Task: estimate the HISS result for the NaNpCO5 (100) surface in Pmn21 (4.9 Å thick film).
Answer: calculated energy gap 4.76 eV